Calculated properties

At the PBEsol level, the (100) surface of CoGa2Al6 (Immm) (8.2 Å film) shows a surface energy of 1.26 J m-2. According to r²SCAN, the orthorhombic ordered Ga0.5Al0.5As0.5Sb0.5 (010) surface (Pmm2) (d_slab = 6.3 Å) has a surface energy of 0.71 J m-2.